Computed values

CuAuSn [I4/mmm] (+1% biaxial strain parallel to (001)) was studied in HSE06, where its average volume per atom equals 18.5 Å³ per atom.
InCdGaF$_6$ [P312] (+2.4% biaxial strain parallel to (0001)) was studied in r2SCAN, where its total (electronic + ionic) dielectric constant equals 12.0.
Within HSE06, InB$_3$P$_2$Sb$_2$ [P3m1] is found to have an average volume per atom of 18.0 Å³ per atom.
Ta$_2$CN [P3m1] was studied in optPBE-vdW, where its electronic density of states near the Fermi level (within about 0.2 eV) equals 0.609 states/eV per atom and its mean Fermi speed equals 3.351 10⁵ m/s.